First-principles data

| crystal | system | theory | remark | Bader charge on La at the site of attack [e] | partial charge (Bader) on the leaving O [e] | q_Bader(O of the molecule) [e] | net Bader charge on the transferring H [e] |
|---|---|---|---|---|---|---|---|
| La₂Si₂O₇ with an amorphous structure | reaction La-O + CH3OH → La-OCH3 + H-O of one molecule with one La-O bond, at one 2.36 Å bond picked for a low transition state, with the attacked La bonded to 6 O, and the leaving O to 1 Si and 2 La at angles of 101° and 165° to the bond, in the product | r2SCAN+rVV10 | a learned potential made the glass; other bonds change too | 2.13 | -1.51 | -1.23 | 0.65 |